AlLa<sub>2</sub>Pt<sub>2</sub> (Immm)
functional: DFT-PBEsol
formation energy from the elements: -1.01 eV atom⁻¹

AsAuCa (P-62m)
functional: PET-OMAD-S (machine-learned potential)
formation energy from the elements: -0.84 eV atom⁻¹

AlCuIn<sub>4</sub>Se<sub>8</sub> (P-42m)
functional: DFT (LDA)
formation energy from the elements: -0.54 eV atom⁻¹

HLiPt (P4/mmm)
functional: DFT-PBEsol
formation energy from the elements: -0.45 eV atom⁻¹

CN<sub>2</sub>Nb<sub>3</sub> (P-62m)
functional: DFT-r2SCAN
formation energy from the elements: -1.01 eV atom⁻¹

AgAlTe<sub>2</sub> (R-3m)
functional: RPA@r2SCAN
formation energy from the elements: -0.30 eV atom⁻¹

H<sub>6</sub>IrY (R-3m)
functional: PET-OMat-S (machine-learned potential)
formation energy from the elements: -0.46 eV atom⁻¹

AlIn<sub>2</sub>MgSr (I-4m2)
functional: DFT-PBEsol
formation energy from the elements: -0.30 eV atom⁻¹

Sc4S4TeSe (C2/m)
functional: DFT-PBEsol
formation energy from the elements: -1.79 eV atom⁻¹

AlAsGa<sub>2</sub>InSb<sub>3</sub> (Cm)
functional: PBEsol+D3(BJ)
remark: doubtful: it includes the strain energy of another functional's geometry
formation energy from the elements: -0.08 eV atom⁻¹

Ag<sub>2</sub>Mg (C2/c)
functional: DFT-PBEsol
formation energy from the elements: -0.19 eV atom⁻¹

Y<sub>3</sub>Zr (Pmm2)
functional: DFT-PBEsol
formation energy from the elements: 0.08 eV atom⁻¹